Simulation summary

r2SCAN run on Hf3TiPd2 (P4mm) finished: electronic DOS in a window of about ±0.2 eV centered on the Fermi energy = 0.604 states/eV per atom
LDA run on Y6BiSe5(010) slab (C2/m), 12.3 Å film finished: electronic DOS in a window of about ±0.2 eV centered on the Fermi energy = 0.494 states/eV per atom
r²SCAN+SOC run on Pd13Si2(100) slab (P-1), 9.7 Å film finished: electronic DOS in a window of about ±0.2 eV centered on the Fermi energy = 0.794 states/eV per atom
PBEsol run on Sc4Au3Sn(10-10) slab (R-3m), 5.6 Å film finished: electronic DOS in a window of about ±0.2 eV centered on the Fermi energy = 0.727 states/eV per atom